Calculated properties

At the PBEsol+SOC level, Mn₂C in I4/mcm, no. 140 shows a magnetic moment of 0.41 μB per atom.